DFT results

r2SCAN ΔSCF on r2SCAN+rVV10 geometries run on Ir(111) with a quarter monolayer of O adsorbed at fcc hollows in a (2×2) pattern, C atom (in CH3; bonded to 3 H, and to O of the surface) of reacted AlMe2Cl (split into CH3AlCl (on Ir and O) and CH3 (on O)), areal coverage of 0.98 per square nanometer (remark: its lab check passed, but had no case like this; other products may be lower) finished: E_B(C 1s) (E_F = 0, calibrated to one experimental line) = 285.44 eV